Computed values

cuprite cuprous oxide, chlorine-for-oxygen substitution neighboring the copper vacancy (Cl_O–V_Cu), charge 0, atom: Cu with 1 O at 1.85 Å and 1 Cl at 2.15 Å, 2.1 Å from the defect by PBEsol ΔSCF on r2SCAN geometries (remark: such values missed their lab check, which had only other elements) -> Cu 2p binding energy shift with respect to the pristine bulk 0.44 eV
zinc-blende gallium arsenide [F-43m, #216], copper-for-gallium substitution neighboring an oxygen-for-arsenic substitution (Cu_Ga–O_As), charge -1, atom: Cu with 3 As at 2.30 Å, part of the defect by r2SCAN ΔSCF (remark: such values missed their lab check, which had only other elements; one k-point can split like atoms by about 0.3 eV) -> Cu 2p XPS chemical shift vs. Cu on the Ga site (q = -2) 0.40 eV, Cu 2p BE shift due to initial-state effects, relative to the Cu-on-Ga defect at q = -2 0.08 eV, final-state relaxation contribution to the Cu 2p BE shift (reference: Cu on the Ga sublattice at charge -2) 0.32 eV